First-principles data

* cubic copper [Fm-3m], cleavage along a (111) plane doped with Ag at Cu sites, 6.03 Ag atoms/nm² (1 per 3 primitive surface cells), charge-neutral supercell, cleaved between atomic layers 2.06 Å apart: PBEsol on rescaled r2SCAN geometries (remark: the same calculation in r2SCAN missed its lab check) change in relaxed work of separation per Ag atom (bulk-to-surface segregation energy, negative if embrittling) -0.50 eV, relative change in relaxed W_sep vs. the pure crystal -14.8 %